hydroxylated (1̄11) surface of monoclinic HfO₂ with 2.3 terminal OH/nm² and 2.3 bridging OH/nm², band of the torsion of OH bonded to Hf (mixed with the Hf-O stretch of OH bonded to Hf; one mode per cell) at the reacting site before the step O-H* + SiMe3Cl → O-SiMe3* + HCl, 1.3 nm² per periodic cell by r²SCAN+rVV10 (remark: such values missed their lab check in r2SCAN+rVV10) → harm. freq. 533 cm⁻¹